Task: estimate the SG4 result for a slab cut parallel to the (110) plane of AlCo₂Ga (approximately 8 Å thick, with Hf on the outermost Al sites).
Answer: work function 4.25 eV

Q: What does HSE06 give for K₄Sb₂Zn (space group R3̄m)?
A: The mean electron mass is 0.24 m_e.

Q: What does PET-OMat-S (machine-learned potential) give for the neutral Hf_{Pt} defect in HfNiPtZn (space group I4̄m2) (32-atom cell, μi = μi(pure element))?
A: The defect formation energy is 2.68 eV.

Q: What does LDA give for the (100) surface plane of As₄B₂In₃P (space group Imm2) (7.6 Å thick film)?
A: The density of states within about 0.2 eV of the Fermi level is 0.121 states/eV per atom.

Task: estimate the PBEsol result for AgAuCuSn (space group P3m1).
Answer: energy of formation 0.06 eV/atom

Q: What does r²SCAN give for the Fe_{Ir} defect (next to 6 Cu and 6 Ir) in Cu₂Ir₃ (space group R3̄m) (1/21 substitution)?
A: The density of states within about 0.4 eV of the Fermi level is 0.805 states/eV per atom, the spin polarisation near the Fermi level is -5.47 %, the net spin moment of the cell is 4.928 μB and the largest spin moment on one atom is 3.182 μB.

Q: What does PBEsol give for the (112̄0) surface plane of CrCsSe₂ (space group R3̄m) (9.6 Å thick film)?
A: The surface energy is 0.41 J/m2.

Task: estimate the PET-OMat-S (machine-learned potential) result for the Se_{As} defect (site 1 of 2) in Al₂As₃In₂P (space group Amm2) (1/12 substitution).
Answer: substitution energy -0.34 eV

Task: estimate the HSE06 result for the (001) surface of RbHgBr3 (space group C2/m) (5.1 Å film).
Answer: electron affinity 3.34 eV

Q: What does HSE12 give for the (010) surface plane of AlIn₂P₃ (space group Cm) (12.2 Å thick film)?
A: The ionization energy is 5.97 eV.

Q: What does r2SCAN+D3(BJ)-ATM give for Al₇As₆Sb (space group Cm)?
A: The calculated widest gap near the Fermi level is 1.371 eV and the calculated gap between filled and empty levels is 1.371 eV.

Task: estimate the PBEsol result for the Ir_{As} defect (3-fold site) in As₂Se₃ (space group C2/m) (1/12 substitution) (remark: doubtful: it includes the strain energy of another functional's geometry).
Answer: substitution energy 0.81 eV